Calculated properties

| Crystal | Case | Theory | Density of states N(E) averaged over approximately E_F ± 0.2 eV [states/eV per atom] | Mean Fermi velocity ⟨v_F⟩ [10⁵ m/s] |
|---|---|---|---|---|
| Ag | +0.75% (110) biaxial strain | r2SCAN+D3(BJ) | 0.259 | 14.68 |